Nb2F5 (Im-3m)
functional: RPBE//rev-vdW-DF2
remark: not checked against measurements; has imaginary modes; open d shells are described poorly without a U
enthalpy of formation at 298 K from solid Nb and F₂ gas at 1 bar (harmonic approximation): -2.629 eV per atom